DFT results

Calculations on Sm6Cu16Al7 (R3m) with r²SCAN (remark: 4f moments left out) yield a net magnetic moment μ of 0.00 Bohr magnetons per atom.